{"formula": "K2TlBr3", "sg": "Immm", "case": "(001) facet, 13.9 Å film", "xc": "hybrid DFT (HSE06)", "ionization energy [eV]": 5.57}
{"formula": "CsClF", "sg": "I4/mmm", "case": "(110) facet, 6.0 Å film", "xc": "DFT-PBEsol", "ionization energy [eV]": 5.90}
{"formula": "Mn2CoO6", "sg": "C2/m", "case": "sheet, 2 layers", "xc": "HSEsol", "remark": "not the ground state", "ionization energy [eV]": 9.47}
{"formula": "Mg2AgAlS4", "sg": "I-42m", "case": "(100) facet, 8.5 Å film", "xc": "r2SCAN+rVV10", "ionization energy [eV]": 6.50}
{"formula": "ordered Mg0.5Hg0.5Se", "sg": "Pna21", "case": "(100) facet, 11.1 Å film", "xc": "DFT (r2SCAN)", "ionization energy [eV]": 6.06}
{"formula": "AgBr3", "sg": "R-3m", "case": "(11-20) facet, 8.4 Å film", "xc": "DFT-PBEsol", "ionization energy [eV]": 6.26}
{"formula": "germanium ditelluride", "case": "slab cut parallel to the (001) plane, about 12 Å thick", "xc": "BEEF-vdW", "ionization energy [eV]": 5.32}
{"formula": "ScSb5Se3Te6", "sg": "Cm", "case": "sheet, 2 layers", "xc": "rVV10", "remark": "doubtful", "ionization energy [eV]": 5.32}
{"formula": "Cd3S2Te", "sg": "P63mc", "case": "(10-10) facet, 11.1 Å film", "xc": "r2SCAN+rVV10", "ionization energy [eV]": 5.36}
{"formula": "SrScCuSeTe2", "sg": "Cmcm", "case": "(110) facet, 11.9 Å film", "xc": "rev-vdW-DF2", "ionization energy [eV]": 4.74}
{"formula": "InAlSe2", "sg": "Cc", "case": "(010) surface, 4.3 Å film", "xc": "hybrid DFT (HSE06)", "ionization energy [eV]": 5.43}
{"formula": "cesium hexafluorotitanate", "sg": "Fm-3m", "case": "(110) facet, 6.4 Å film", "xc": "DFT-PBEsol", "ionization energy [eV]": 8.20}
{"formula": "NdZnAsO", "sg": "P4/nmm", "case": "(101) facet, 3.6 Å film", "xc": "HISS", "remark": "doubtful: this k-mesh is coarse for a metal", "ionization energy [eV]": 4.27}
{"formula": "KAuSe", "sg": "Cmcm", "case": "(010) surface, 12.2 Å film", "xc": "hybrid DFT (HSE06)", "ionization energy [eV]": 4.91}
{"formula": "Ba2Y2O5", "sg": "C2/m", "case": "(010) facet, 8.5 Å film", "xc": "r2SCAN+SOC", "ionization energy [eV]": 3.58}
{"formula": "Cu2CrSe4", "sg": "I-42m", "case": "two-dimensional structure, 3 layers", "xc": "HLE17", "ionization energy [eV]": 6.53}